First-principles data

BaGa2SiIn (space group Fmm2, orthorhombic)
functional: PET-OMat-S (machine-learned potential)
V/N: 24.7 A^3/atom

La4Mg3Ga (space group R-3m, rhombohedral), at 3 GPa
functional: r2SCAN
V/N: 28.0 A^3/atom